Calculated properties

HfZrO4 (Pc), Sr on Hf's site next to a vacancy of O, polar orthorhombic phase, Hf and Zr in alternate (001) planes, charge +1, spin 1/2, on the O site with 2 Hf and 1 Zr at a mean 2.11 Å, about C1 symmetry, nucleus: Hf with 8 O at 2.05 to 2.83 Å, 2.83 Å from the atom with the most spin by DD-PBE0 on HSE06 geometries (remark: this charge is never the stable one; the isotropic part lacks core polarization) -> isotropic hyperfine coupling constant of ¹⁷⁷Hf -8.63 MHz, ¹⁷⁷Hf dipolar HFC A_dip (A∥ = A_iso + 2A_dip) -0.39 MHz
baddeleyite-type hafnia, interstitial lithium paired with substitutional scandium on the hafnium site, charge +1, spin 1/2, about C1 symmetry, nucleus: Hf with 7 O at 2.03 to 2.27 Å, 2.27 Å from the atom with the most spin by hybrid DFT (HSE06) (remark: the isotropic part lacks core polarization) -> isotropic hyperfine coupling constant of ¹⁷⁷Hf -11.0 MHz, ¹⁷⁷Hf dipolar HFC A_dip (A∥ = A_iso + 2A_dip) -0.35 MHz